{"compound": "hydroxylated (-111) surface of monoclinic HfO2 with 2.3 terminal and 2.3 bridging OH groups per nm²", "system": "Al atom (bonded to 2 C and Cl, and to O of the surface) of intact adsorbed AlMe2Cl, coverage 0.76 per nm²", "method": "HSE06 ΔSCF on r2SCAN+rVV10 geometries", "remark": "its lab check passed, but had no case like this; its calibration, in a metal, may not carry over", "Al 2p3/2 core-electron binding energy (CEBE) from the adsorbate-free substrate's vacuum level on a scale anchored to one measured line [eV]": 78.10}
{"compound": "Cu in place of one Ru atom in the top plane of the Ru(10-10) surface", "method": "rev-vdW-DF2", "remark": "this method missed its lab check on pure metals", "energy to replace one ruthenium atom with copper using the elemental solids as reservoirs [eV]": -0.25, "seg. energy (ref. like site at depth 4.6 Å, negative favors this site) [eV]": -1.10}
{"compound": "Si3N4(0001) (β phase, NH2: 6.0 nm⁻², NH: 6.0 nm⁻²)", "system": "surface N atom (bonded to H and Si, and to Si of the adsorbate; donating an H bond to N; level with the adsorbate-free surface's top heavy atom) beside the adsorbed product of the step N-H* + Si2Cl6 → N-Si(SiCl3)Cl2* + HCl (SiCl3 = trichlorosilyl), coverage 0.67 per nm²", "method": "PBEsol ΔSCF on r2SCAN+rVV10 geometries", "remark": "its lab check passed, but had no case like this; the product may have lower forms", "N 1s core-electron binding energy (CEBE) from the adsorbate-free substrate's vacuum level on a scale anchored to one measured line [eV]": 401.80, "nitrogen 1s core-electron binding energy shift (ΔCEBE) from the same level in the substrate [eV]": 1.25}
{"compound": "the gas-phase dissociation S(OH)2⁺ → S(OH)⁺ + OH", "method": "ωB97M-V//ωB97X-D3(BJ)", "remark": "not checked against measurements", "D(0 K) [eV]": 3.81}
{"compound": "CH3N(C)CH3 adsorbed on Co(0001)", "method": "rev-vdW-DF2", "remark": "this method missed its lab check", "formation energy relative to CH4(g), NH3(g) and H2(g) [eV]": 2.36}
{"compound": "loss of one Cl atom from adsorbed ZnCl2 to the Cu(111) surface, leaving ZnCl* and Cl*", "method": "RPBE//rev-vdW-DF2", "remark": "the saddle is mainly another motion than the bond's breaking; the top lies below the separated reactants or products", "activation energy (Ea) relative to the adsorbed reactant state [eV]": -0.15, "apparent activation barrier, referenced to the gas-phase reactant [eV]": -0.40}
{"compound": "Au_2 cluster on the bare buckled-dimer Si(100) surface in its p(2×2) cell", "system": "lowest flat-lying form", "method": "r2SCAN+rVV10", "remark": "may include a change of the surface itself", "shortest intracluster Au–Au distance [Å]": 3.42, "nearest-neighbour distance to surface Si [Å]": 2.42, "net Hirshfeld spin moment of the cluster [μ_B]": 0.0, "cluster–support adhesion energy, E_adh (gas-phase cluster fixed in the adsorbed geometry as reference, positive for binding) [eV]": 6.78}
{"compound": "shorted capacitor of wurtzite Al0.67Sc0.33N (0001) on Pt(111) and under Ti-ended TiN(111)", "system": "8 cation planes thick, ordered alloy with zigzag chains of the rarer cation, fcc Pt and rock-salt TiN strained to fit the film, abrupt single-domain model, at the bottom electrode", "method": "RPBE on r2SCAN+rVV10 geometries", "remark": "the same calculation in r2SCAN+rVV10 missed its lab check; the top electrode is strained by up to 5.6%; includes any change in the interface's bonding", "change in electron Schottky barrier height on polarization reversal (P away from minus toward the electrode) [eV]": -0.36}
{"compound": "the reaction Ti(NH2)I3* → Ti(NH2)I2* + I* on N/Ti-terminated TiN(100)", "method": "harmonic transition-state theory on optB88-vdW//rev-vdW-DF2", "remark": "the same calculation in rev-vdW-DF2 missed its lab check on barriers; no saddle was found on the path", "log10 of the forward rate coefficient in s⁻¹ at 200 °C": 6.9, "log10 of the forward rate coefficient in s⁻¹ at 300 °C": 8.2, "log10 of the forward rate coefficient in s⁻¹ at 400 °C": 9.1, "base-10 logarithm of the per-site reverse rate constant in s⁻¹ at 300 °C and unit coverages": 12.9}
{"compound": "aqueous equilibrium [Ce(H2O)8]³⁺ + NO3⁻ ⇌ [Ce(NO3)(H2O)8]²⁺", "system": "ligand, in any protonation state: nitrate", "method": "r2SCAN-D4/SMD//B3LYP-D4 with no outer waters", "remark": "the same calculation in ωB97M-V/SMD missed its lab check; the method's mean absolute error on like measurements is 8.8 log units; Ce's f orbital was held fixed, which can move it by several kJ/mol", "binding constant expressed as log10 K at 25 °C": 1.7}
{"compound": "Sc substituting for Al at the Σ3 (112)[1-10] symmetric tilt grain boundary in L12 Al3Sc", "system": "1.22 solute atoms per nm²", "method": "LAK + Landauer transport", "remark": "the same calculation in r2SCAN missed its lab check on pure metals' clean boundaries; may not be converged", "solute-induced increase in specific grain boundary resistance [fΩ m²]": 0.040, "specific resistance (resistance × area) [fΩ m²]": 1.82, "average electron reflection coefficient [%]": 50.5, "Landauer conductance per unit area [×10¹⁵ S/m²]": 0.2780}
{"compound": "AlBrCl2/γ-TiAl(110) (Al-terminated)", "method": "rev-vdW-DF2", "remark": "this method missed its lab check", "E_ads (negative if bound) [eV]": -2.05, "formation energy referenced to solid Al and gas-phase HBr, HCl and H2 [eV]": -5.04}
{"compound": "amorphous InGaZnO4 (a-InGaZnO4)", "system": "O atom (bonded to 1 In and 2 Ga; 3.89 Å from the defect) at interstitial H (charge -1; as a hydroxyl; nearest metals Zn at 2.3 Å, Ga at 2.3 Å, Ga at 2.5 Å, Ga at 2.6 Å and Zn at 2.9 Å)", "method": "LAK on r2SCAN geometries", "remark": "such values missed their lab check; a learned potential made the glass; it may ionize in a larger cell; metals trap two of the electrons, and in HSE06 such forms are almost never as stable as charge +1", "¹⁷O quadrupole coupling C_Q (eQV_zz/h) [MHz]": 4.36}
{"compound": "orthorhombic Pca2_1 HfO2 doped with Sn on 6.25% of the cation sites, with uncompensated vacancies on 1.56% of the O sites", "system": "stress-free, one quasi-random Hf30Sn2O63 cell, uniform polarization reversal with the polar and spacer layers swapping roles", "method": "HSE06 on r2SCAN+rVV10 geometries", "calculated bandgap energy (at the transition state) [eV]": 4.19}
{"compound": "regular Hf atom (as a self-trapping site) near the interface of amorphous HfO2 on amorphous SiO2", "system": "1.7 Å into the amorphous HfO2 from interface 1, at a site bonded to 6 O", "method": "TASK", "remark": "one site in one model; shallow levels aren't counted", "q(EF = E_VBM), a-HfO2 [e]": 0.00, "equilibrium defect charge in the n-type limit, EF = EC of amorphous HfO2 [e]": -2}
{"compound": "wurtzite ZnO", "space_group": "P63mc", "system": "B on Zn's site, charge +1, no free-carrier scattering, averaged over directions", "method": "r2SCAN + T-matrix and Boltzmann transport", "remark": "this method missed its lab check on dopants that give free carriers; the defect's scattering is probably a little low", "defect concentration at which κ_latt(300 K) is 10% below its defect-free value [cm^-3]": 2.7e+19, "defect concentration at which κ_latt(300 K) is 50% below its defect-free value [cm^-3]": 3.4e+20}
{"compound": "gas-phase dissociation SiMeF3 → SiF3 + CH3", "method": "ωB97M-V//ωB97X-D3(BJ)", "remark": "not checked against measurements", "bond dissociation energy D_0 [eV]": 4.44}
{"compound": "Si-O bond breaking by H2O, with assistance from H3PO4, in the water-solvated Si(OH)3-OSiH3 cluster model of SiO2", "system": "3 further explicit waters, etchant at 1 mol/L, associative path", "method": "PBE0-D3(BJ)/SMD//B3LYP-D4", "remark": "this method missed its lab check; in ωB97M-V/SMD it lies below a neighboring minimum, so is no barrier from that side", "G(TS3, H transfer) − G(isolated reactants) at 25 °C [kJ/mol]": 68.9, "ΔG_TS4 relative to the sum of the isolated reactants (Si-O scission, T = 25 °C) [kJ/mol]": 79.6}
{"compound": "low quartz (SiO2)", "system": "yttrium replacing silicon, charge 0, spin 1/2, about C1 symmetry, nucleus: O with 1 Si at 1.58 Å and 1 Y at 2.07 Å, 2.83 Å from the atom with the most spin", "method": "HSE06", "¹⁷O HFC principal value Aii (lowest in magnitude) [MHz]": -4.33, "intermediate-magnitude principal value of the ¹⁷O hyperfine tensor [MHz]": -4.50, "largest-magnitude principal value of the ¹⁷O hyperfine tensor [MHz]": -18.6, "core-polarisation term of the isotropic ¹⁷O HFCC [MHz]": 3.66}
{"compound": "polar Pca2₁ phase of ZrO2 with 3.12 cat.% In and 3.12 cat.% Nb", "system": "stress-free, one quasi-random Zr30InNbO64 cell", "method": "LDA", "remark": "not checked against measurements", "calculated bandgap energy (counting any defect levels) [eV]": 3.16}
{"compound": "Al", "space_group": "Fm-3m", "system": "(111) cleavage with Nb replacing Al atoms at the fracture plane, 3.63 Nb per nm² or 1 per 4 primitive cells of the plane, neutral cell, cut between atomic planes 2.30 Å apart, with Nb in the crystal before cleaving", "method": "r2SCAN", "Nb Bader charge [e]": -0.19, "minimum Nb-Al distance [Å]": 2.82, "expansion perpendicular to the sheet [Å]": 0.03}
{"compound": "the transition state of the gas-phase silylation Rh(CH2CHCH2)3 + SiH4 → Rh(CH2CHCH2)2(SiH3) + CH3CHCH2", "system": "singlet path", "method": "ωB97X-D3(BJ)", "r(H–C) for the bond being formed [Å]": 1.75, "Mayer bond order of the incipient H···C bond": 0.28}
{"compound": "the reaction MoOF4* + B* → MoOF3* + BF* on Mo(110) precovered with 23.2 B per nm²", "system": "1.12 nm² cell", "method": "RPBE//rev-vdW-DF2", "remark": "the barrier may be too high, as the path starts above the reactants' lowest state; the barrier may be too low, as DFT didn't follow the whole path; DFT didn't follow the whole path", "barrier height from the separately adsorbed reactants [eV]": 0.55}
{"compound": "Al(CH3)2Cl2* + Ir(CO)3* -> Ir(CH3)(CO)3* + Al(CH3)Cl2* on Al/Ir-terminated IrAl (110)", "method": "harmonic transition-state theory on RPBE//rev-vdW-DF2", "remark": "further bonds break past the saddle", "log10 k_fwd (s⁻¹ per site, unit coverages) at 200 °C": 1.9, "log10 k_fwd (s⁻¹ per site, unit coverages) at 300 °C": 3.9, "log10 k_fwd (s⁻¹ per site, unit coverages) at 400 °C": 5.4, "base-10 logarithm of the per-site reverse rate constant in s⁻¹ at 300 °C and unit coverages": -4.0}
{"compound": "4H-SiC", "space_group": "P63mc", "system": "Na on Si's site, 4H polytype, quasi-cubic (k) Si site, charge -3, no free-carrier scattering, 1e20 defects/cm³", "method": "PBEsol (partly with r2SCAN force constants) + T-matrix and Boltzmann transport", "remark": "the same calculation in r2SCAN missed its lab check on dopants that give free carriers; the defect's scattering is probably a little low; from a small supercell, whose images affect the defect strongly", "κL (⊥ c, 300 K) [W/m-K]": 220, "phonon thermal conductivity parallel to the c-axis at T = 300 K [W/m-K]": 192}
{"compound": "amorphous SiO2 between W(110) electrodes with 1.8 more O per nm²", "system": "Si atom (bonded to 3 O at 1.61 to 1.69 Å and 1 Si at 2.39 Å; 2.6 Å into the amorphous SiO2 from the electrode's outer plane) in a stack", "method": "LAK ΔSCF on r2SCAN geometries", "remark": "atoms' shifts narrowly missed their lab check; one small model of the interface; the stack has a lower, rebuilt form; the oxide's binding energies are probably too high", "Si 2p XPS peak position in binding energy (EF = 0, calibrated to one measured peak) [eV]": 102.22}
{"compound": "the reaction PF2* → PF* + F* on Ni-terminated δ-Ni2Si(100) (axes b < a < c)", "method": "rev-vdW-DF2", "remark": "not checked against measurements", "reaction energy with each species adsorbed separately [eV]": -0.17}
{"compound": "loss of one H atom from adsorbed BH2Cl to the Rh(211) surface, leaving BHCl* and H*", "method": "harmonic transition-state theory on rev-vdW-DF2", "remark": "this method missed its lab check on barriers", "base-10 logarithm of the per-site reverse rate constant in s⁻¹ at 300 °C and unit coverages": 9.3, "common logarithm of the reaction probability per molecule striking the surface from the gas at 300 °C": 0.0}
{"compound": "amorphous In-Zn-O with In:Zn = 2:1", "system": "O atom (bonded to 2 In and 2 Zn; 1.88 Å from the defect) at an O vacancy (charge +2; the missing O was bonded to 3 In and 1 Zn; nearest metals Zn at 1.9 Å, In at 2.1 Å, In at 2.4 Å, In at 2.9 Å and In at 3.3 Å)", "method": "r2SCAN", "remark": "such values missed their lab check; a learned potential made the glass; includes a lasting rearrangement of the glass", "¹⁷O quadrupole coupling C_Q (eQV_zz/h) [MHz]": 3.54, "electric-field-gradient (EFG) asymmetry η": 0.55}
{"compound": "ligand loss from adsorbed Al(N(CH3)3) yielding one Al adatom and adsorbed N(CH3)3 on Al-terminated Al3Ti(110)", "method": "optB88-vdW//rev-vdW-DF2", "remark": "the same calculation in rev-vdW-DF2 missed its lab check", "activation energy (Ea) relative to the adsorbed reactant state [eV]": 0.48}
{"compound": "polar o-Hf0.5Zr0.5O2 with 6.25% of the cations replaced by Sc and 1.56% of the O sites left vacant as compensation", "system": "stress-free, one quasi-random Hf15Zr15Sc2O63 cell, lowest unconstrained path found for polarization reversal in 32 formula units", "method": "r2SCAN+rVV10", "remark": "not checked against measurements; its saddle is one of uniform reversal", "ferroelectric switching energy barrier [meV per formula unit]": 44.2}
{"compound": "Al2O3", "space_group": "R-3c", "system": "corundum-type structure, in tension along [10-1-1], other stresses relaxed", "method": "r2SCAN", "initial modulus of elasticity [GPa]": 386}